First-principles data

- dicopper sulfide (Cu2S) (P6_3/mmc), (11-23)-oriented surface: r2SCAN+rVV10 (remark: perhaps lowered by a distortion) surface energy γ 0.4 J/m2
- O4SbSc (I4_1md), temperature: 300: Boltzmann equation in r2SCAN average lattice thermal conductivity at 300 K from the Boltzmann transport equation with r2SCAN 19.63 W/(m·K), worst-direction phonon thermal conductivity k_ph at 300 K (Boltzmann transport, r2SCAN) 18.40 W/(m·K), r2SCAN Boltzmann-transport lattice thermal conductivity anisotropy (highest/lowest direction) at 300 K 1.20, average phonon broadening relative to mode frequency at 300 K from the BTE with the r2SCAN functional 1.09 %, fractional contribution of intermode tunnelling to κ_ph at T = 300 K from the phonon Boltzmann equation in r2SCAN 2.04 %
- Be10N2O7 (R3m): r²SCAN energy relative to competing phases 33 meV atom⁻¹, cohesive energy 6.03 eV atom⁻¹
- MnP5Si (C2/m): r²SCAN magnetization M 0.0 Bohr magnetons per atom
- Be7SiN6 (Pmm2): r²SCAN atomic volume 7 Å^3/atom
- Rh2Te (Fm-3m): r²SCAN theoretical density 10.22 g/cc, energy relative to competing phases 43 meV atom⁻¹, cohesive energy 4.59 eV atom⁻¹, density of states at the Fermi level 0.79 per eV per atom
- LuTiN2 (R-3m): r²SCAN computed energy gap 0.0 eV
- Cu6Mn13Al5Te24 (C222): a learned potential, quasi-harmonic to first order, on a structure that the potential relaxed and DFT didn't linear thermal expansion coefficient α_c at 300 K calculated with a machine learning interatomic potential 0.9 ppm/°C
- As8Ba3CaCe4 (R-3m): HSE computed minimum direct energy gap 0.97 eV
- Ho5Al4 (P63/mcm): r²SCAN atomic volume 24 Å^3/atom
- CdZnSb2 (P21/c): r²SCAN bulk modulus 51 GPa
- BrC3Sr (P2_1/m): r²SCAN magnetization M 0.0 Bohr magnetons per atom
- Al3CuPd (Cmcm): r²SCAN atomic volume 15 Å^3/atom
- K4Tl4Al6Si6O24ClF (P23): HSE computed energy gap 5.2 eV
- caesium lead fluoride (CsPbF3) (Amm2): HSE computed minimum direct energy gap 4.37 eV
- TiTa4N6 (P6322), (21-30) surface: r²SCAN electron work function 4.0 eV